Computed values

Task: estimate the rev-vdW-DF2 result for AlBN2 (space group Amm2, no. 38).
Answer: enthalpy of formation -0.95 eV atom⁻¹

Task: estimate the PBE+D3(BJ) result for ZnGeN2 (space group P-6m2).
Answer: mean density of states in a window of roughly ±0.2 eV centred on EF 0.387 states/eV per atom and average Fermi velocity 3.403 10⁵ m/s

Q: What does PBE give for TiVO4 (space group P-421m) (+1% biaxial strain in the (001) plane)?
A: The volume is 10.5 Å^3/atom.

Task: estimate the r2SCAN result for Cs2Nb2I3Br3 (space group Amm2) (+0.5% biaxial strain in the (001) plane).
Answer: calculated minimum direct energy gap 1.067 eV

Task: estimate the r²SCAN0 result for GeSiO4 (space group Cmmm, no. 65) ([010] axis strained by +3%, remaining dimensions unchanged).
Answer: calculated electronic band gap 5.99 eV

Q: What does PET-OMAD-S (machine-learned potential) give for Ti2WN3 (space group I4/mmm)?
A: The volume is 9.5 Å^3/atom.

Q: What does GFN1-xTB (tight binding) give for a sheet of NbSSe (in-plane strain: -1.5%, biaxial)?
A: The mean density of states in a window of roughly ±0.2 eV centred on EF is 1.505 states/eV per atom, the strain energy is 2.803 meV/atom and the mean in-plane stress (σxx + σyy)/2 (negative in compression) is -1.087 N/m.

Task: estimate the PBEsol result for PdMn (space group Pm-3m, no. 221) (at a pressure of 10 GPa).
Answer: magnetization M 2.19 Bohr magnetons per atom

Q: What does PBEsol give for perovskite SrTaNO2 (space group I4/mcm, no. 140) (biaxially strained by +1.5% in the (100) plane)?
A: The electron effective mass is 0.45 m0.

Task: estimate the PW91 result for Li2MnN2 (space group P-3m1, no. 164).
Answer: enthalpy of formation -0.67 eV atom⁻¹

Q: What does LDA give for MoTiC2 (space group R-3m)?
A: The volume is 9.8 Å^3/atom.

Q: What does PBE give for Pt3IrSi4 (space group Pm, no. 6) (biaxially strained by -1.5% in the (001) plane)?
A: The volume is 14.8 Å^3/atom.

Q: What does PET-MAD-S 1.6 (machine-learned potential) give for CdZnSSe (space group Pmm2) (+1.6% uniaxial strain along [001]) (remark: without LO-TO splitting)?
A: The maximum zone-center phonon frequency (no LO-TO splitting) is 275 cm-1.

Task: estimate the MACE-MPA-0 (machine-learned potential) result for a sheet of VReS4 (in-plane strain: +1%, biaxial).
Answer: strain energy 15.10 meV/atom and mean in-plane stress (σxx + σyy)/2 (negative in compression) 0.636 N/m

Task: estimate the PBE result for ScGa2AlN4 (space group P3m1) (+1.2% biaxial strain in the (0001) plane).
Answer: unit-cell parameter a 3.305 Å, cell parameter along the c axis 10.47 Å, density ρ 4.482 g/cm³, mean nearest-neighbour distance 1.972 Å, minimum distance from N to its nearest neighbors 1.890 Å and first-shell N bond distance (max.) 2.151 Å

Q: What does MACE-MPA-0 (machine-learned potential) give for Pt3NiGeSi3 (space group Pm)?
A: The lowest ω_opt(Γ) (< 0 if imaginary) is 49.88 cm-1.